Computed values

With HSE, we obtain for coesite (silicon dioxide) a computed band gap E$_g$ of 7.71 eV. In experiments on SiO2 (phase not stated), the band gap is 9.0 eV (300 K). With r²SCAN, we obtain for La2B3Br in P-6m2 a wavelength of the dip in R(λ) of 510 nm and a reflectance R(λ$_{dip}$) of 35 %. Calculations on HfRhIr2 in P4/mmm with r²SCAN yield a C$_{11}$ of 426 GPa, a C$_{12}$ of 193 GPa, a C$_{13}$ of 218 GPa, a C$_{33}$ of 408 GPa, a C$_{44}$ of 202 GPa and a C$_{66}$ of 198 GPa. With r²SCAN, we obtain for Ba$_2$Pt$_6$ZnSn in C2/m an average interband dielectric loss factor ε″ over the 800–2500 nm band of 26.